With TASK, we obtain for H interstitial near the GeO2–Ge(001) interface (3.7 Å inside a-GeO2 from interface 1, O coordination number 1 (q = +1) and 1 (q = -1)) (remark: one site in one model; the H stays a proton, with its electrons on the stack's own atoms; the same calculation in HSE06 missed its lab check) a defect level (+1/0) above EV of germanium of 0.33 eV and a defect level (0/-1) above EV of germanium of 0.64 eV.